Simulation summary

We ran r2SCAN on monoclinic Cs4CdCo3F12 in C2 and found that its calculated k-mesh bandgap (can be wider than the actual bandgap, values under 0.1 eV given as 0) is 1.81 eV.

We ran r2SCAN on trigonal CdZnO2 in P3m1 (+3% equibiaxial strain in (0001)) and found that its out-of-plane strain ε⊥ for the (0001) orientation is -3.268 %.

We ran SCAN on GaAlN2 in P3m1 and found that its calculated smallest valence-to-conduction band gap at the same k-point is 3.471 eV.

When Ti3Ni3Al2 in Pm (+2% biaxial strain in the (001) plane, other dimensions held) is calculated with r2SCAN+rVV10, the DOS near EF (about ±0.2 eV) is 0.868 states/eV per atom.

We ran PBE on tetragonal Sc2InGaN4 in I4/mmm (+1.5% equibiaxial strain in (001)) (remark: doubtful: the gap is so narrow that the bands may be inverted) and found that its hole eff. mass (directional harmonic avg.) is 0.554 m_0.

When a free-standing 2D crystal of In2SeS (+2.4% in-plane biaxial strain) is calculated with LDA, the calculated smallest valence-to-conduction band gap at the same k-point is 1.478 eV.

We ran PBE on Fe3Co2Mn in P4/mmm and found that its theoretical density is 8.261 g/cm3, its mean distance to the closest neighbouring atom is 2.452 angstrom, its length of lattice vector a is 2.831 angstrom, its c is 8.536 angstrom and its mean Mn-site bond distance (CN = 12) is 2.576 angstrom.

When ScAlN2 in P4/mmm is calculated with r2SCAN, the length of lattice vector a is 3.049 angstrom, the c is 4.324 angstrom, the theoretical density is 4.128 g/cm3 and the mean distance to the closest neighbouring atom is 2.156 angstrom.